compound; space group; functional; result
ScMn4Si2; #136; r2SCAN; magnetic moment per atom 0.00 Bohr magnetons per atom
MoSCl; F-43m; HSE06; "calculated smallest direct gap 1.83 eV; calculated SOC-corrected band gap 1.78 eV"
BaCr2PaO8; #2; HSE06; "calculated smallest direct gap 2.16 eV; calculated SOC-corrected band gap 2.13 eV"
CaZn2MnF8; I-4; r2SCAN+U; "electron occupation of the 3d subshell per zinc atom 9.9; barycentre of the filled part of the Zn 3d band referenced to the valence band edge Ev -3.89 eV; electron occupation of the 3d subshell per manganese atom 5.1; barycentre of the filled part of the Mn 3d band referenced to the valence band edge Ev -1.04 eV; electron occupation of the 2p subshell per fluorine atom 5.8; barycentre of the filled part of the F 2p band referenced to the valence band edge Ev -3.40 eV"